Formula  Symmetry  System  Theory  Remark  Result
GaAl4B3P8  Cm  neutral Ga interstitial, 32-atom cell, from the pure elements  DFT-PBEsol  -  defect formation energy 2.76 eV
Pb₄CdS₃Se₂  I4mm  -  DFT (r2SCAN)  -  calculated smallest direct gap 0.886 eV
CdHgSSe  Pmn21  (100) surface, 6.3 Å film  DFT (LDA)  -  electron affinity 4.64 eV
CdAt₂  P-3m1  2D sheet, 3 layers thick  HSE06+D3  -  electron affinity 3.93 eV
Rb₂TcBr₂I₄  C2/m  (0 0 1) surface, thickness t = 12.6 Å  hybrid DFT (HSE06)  doubtful: it includes the strain energy of another functional's geometry  surface energy 0.05 J/m2
Nb₆AgHg₃  Amm2  -  DFT (LDA)  -  density of states within about 0.4 eV of the Fermi level 0.639 states/eV per atom
TaSn₂S₃TeSe₂  Cm  -  HSE06+D3(BJ)  doubtful: it includes the strain energy of another functional's geometry  energy of mixing from TaSn2S3Se3 and TaSn2S3Te3 in the Cm structure -1.454 meV/atom
Co₃Ga₄  R-3m  (0001) surface, thickness t = 12.8 Å  hybrid DFT (HSE06)  -  calculated band gap 0.00 eV